Computed values

formula  space group  system  method  remark  result
Co<sub>2</sub>MgSi  #71  -  DFT-r2SCAN  -  lattice constant a 3.986 Å; lattice constant b 3.987 Å; lattice constant c 5.636 Å; density 6.313 g/cm³; mean distance to the nearest neighbour 2.441 Å; mean distance from Si to its 8 nearest neighbours 2.441 Å
Cs<sub>2</sub>TlTiBr<sub>6</sub>  #139  Cl at the Br position, 1 out of 18  DFT-PBEsol  -  lattice constant a 7.989 Å; lattice constant c 11.19 Å; mean distance from the doped site to its nearest neighbour 2.360 Å; change in volume per atom -0.678 %
TlSe-type In<sub>0.5</sub>Ga<sub>0.5</sub>Te  #140  Pd at the In position, with 25% palladium  DFT-r2SCAN  doubtful: the cell's symmetry or starting geometry may have kept it from a lower structure  lattice constant a 8.247 Å; lattice constant c 6.716 Å; mean distance from the doped site to its 10 nearest neighbours 3.363 Å; change in volume per atom -7.692 %
Ta<sub>2</sub>NbCN<sub>2</sub>  #156  O at the N position (next to 6 Ta), 1 out of 8  DFT-r2SCAN  -  lattice constant a 2.973 Å; lattice constant c 8.646 Å; mean distance from the doped site to its 6 nearest neighbours 2.276 Å; change in volume per atom 0.173 %
Ga5Al3P8  Cm  Ge substituting for P (site 4 of 8), 1 in 16  DFT-r2SCAN  -  lattice constant a 25.54 Å; lattice constant b 3.870 Å; lattice constant c 6.683 Å; mean distance from the doped site to its 4 nearest neighbours 2.436 Å; change in volume per atom 0.917 %
BaPd2Al3  P6/mmm  Ni substituting for Pd, 1 in 12  DFT-r2SCAN  -  lattice constant a 5.809 Å; lattice constant c 4.095 Å; mean distance from the doped site to its 6 nearest neighbours 2.578 Å; change in volume per atom -0.590 %
Zr<sub>2</sub>Se  #194  -  DFT-r2SCAN  -  lattice constant a 3.510 Å; lattice constant c 12.34 Å; density 6.596 g/cm³; mean distance to the nearest neighbour 2.774 Å; shortest distance between two atoms 2.774 Å
Ba<sub>2</sub>LaTaO<sub>6</sub>  #148  -  DFT-HSE06  -  lattice constant a 6.141 Å; lattice constant c 14.79 Å